Computed values

HSE06 run on near-interface dangling-bond defect on a C atom bonded to three Si atoms, in SiO2 on the polar (0001)/(000-1) surfaces of 4H-SiC, 1.0 Å inside 4H-SiC from interface 2, SiO2/4H-SiC on the (000-1) C face (remark: one site in one model; this method failed its lab check) finished: transition level above valence band of 4H-SiC (0/-1) = 1.77 eV